Compound & Space group & Method & Remark & net magnetization [μB per atom] \\
\hline
orthorhombic NiTeO$_{3}$ (nickel tellurite) & Pnma & r2SCAN+U & - & 0.00 \\
trigonal Sb$_{4}$AsTe$_{7}$ & P$\bar{3}$m1 & rev-vdW-DF2 & - & 0.00 \\
orthorhombic Y$_{2}$GeP & Cmcm & r²SCAN & - & 0.00 \\
monoclinic CaLaFeMoO$_{6}$ & P2$_{1}$ & r2SCAN+U & - & 0.30 \\
HoVO4 & I41/a & r²SCAN & 4f moments left out & 0.00 \\
triclinic BaCa$_{3}$La$_{2}$Sb$_{2}$O$_{12}$ & P1 & r2SCANh & - & 0.00 \\
tetragonal ordered InAs$_{0.5}$P$_{0.5}$ & P$\bar{4}$m2 & r2SCAN+rVV10 & - & 0.00 \\
tetragonal Y$_{2}$RuGa$_{4}$Si$_{2}$ & I4/mmm & r²SCAN & - & 0.00 \\
monoclinic Ta$_{2}$O$_{2}$(Se$_{2}$O$_{5}$)(SeO$_{3}$)$_{2}$ & Pc & r2SCANh & - & 0.00 \\
tetragonal BaAg$_{2}$O$_{2}$ & I4$_{1}$/amd & r²SCAN & - & 0.00 \\
orthorhombic CaCd$_{2}$ & Imma & r²SCAN & - & 0.00 \\
Sr3SbBO3 & P63/mmc & r²SCAN & - & 0.00 \\
rhombohedral BaHf(BO$_{3}$)$_{2}$ & R$\bar{3}$ & r²SCAN & - & 0.00 \\
trigonal Mg$_{2}$In$_{2}$S$_{5}$ & P$\bar{3}$m1 & rev-vdW-DF2 & - & 0.00 \\
monoclinic Bi$_{2}$WO$_{6}$ (bismuth tungstate) & C2/m & HSE & - & 0.00 \\
orthorhombic Sc$_{4}$C$_{5}$ & Pbam & r²SCAN & - & 0.00 \\
LaAg3S3 & R-3 & r²SCAN & - & 0.00 \\
tetragonal Ga$_{2}$SiS & I$\bar{4}$2d & HSE & - & 0.00 \\
Sc4Mg3Al & P4/mmm & r²SCAN & the magnetic order is undecided & 0.10 \\
monoclinic Sc$_{2}$NiGe & P2$_{1}$/m & GGA-PBEsol & - & 0.00 \\
orthorhombic InAsO$_{3}$ & Pnma & r2SCAN+rVV10 & - & 0.00 \\
Sc3BO6 & Cmc21 & HSE & - & 0.00 \\
orthorhombic ordered SiTe$_{0.5}$S$_{0.5}$ & Pmc2$_{1}$ & r²SCAN & - & 0.00 \\
orthorhombic Ho$_{3}$GaTe$_{2}$ & Immm & r2SCAN+rVV10 & 4f moments left out & 0.00 \\